Computed values

With RPBE, we obtain for Hf$_5$NbC$_6$ (hafnium niobium carbide) [C2/m, #12] (biaxially strained by +2% in the (001) plane) a calculated band gap of 0.00 eV.

Calculations on InAlNAs [P3m1, #156] (keeping the InGaNAs lattice) with DFT-PBEsol yield a calculated band gap of 0.00 eV.

With LAK, we obtain for PtPdSi [Amm2] a calculated band gap of 0.00 eV.

With rev-vdW-DF2, we obtain for CoAgO$_4$ (cobalt silver oxide) [Amm2, #38] a calculated band gap of 0.00 eV.

Calculations on Ca2Mg4PBi3 [P3m1] with DFT (r2SCAN) yield a calculated band gap of 0.96 eV.

Calculations on RbYCr$_2$O$_6$ (rubidium yttrium chromium oxide) [P4/mmm, #123] (under uniaxial strain of -3.6% in the [100] direction) with HSEsol yield a calculated band gap of 0.00 eV.

With AM05, we obtain for B2 AuZn [Pm-3m] (+1% biaxial strain in the (001) plane) a calculated band gap of 0.00 eV. In experiments on unstrained AuZn (CsCl type, Pm-3m), the band gap is 0 eV (a metal, no gap).

With HSE06@PBE, we obtain for MgZnO2 [P3m1] (+3% biaxial strain in the (0001) plane) a calculated band gap of 3.00 eV. Measurements on Mg0.5Zn0.5O (alloy) find a band gap of 4.5 eV (film).

With mBJ, we obtain for Sc2GaB3N6 [Cm] a calculated band gap of 1.71 eV.

Calculations on W$_2$O$_3$Te$_3$ [Cmmm, #65] with DFT (r2SCAN) yield a calculated band gap of 0.00 eV.

With DFT-PBE, we obtain for intermetallic ZnBi [Pbca, #61] a calculated band gap of 0.00 eV.

With GW (G₀W₀@PBE), we obtain for ordered GaSb$_{0.25}$P$_{0.75}$ [P$\bar{4}$3m, #215] a calculated band gap of 0.97 eV.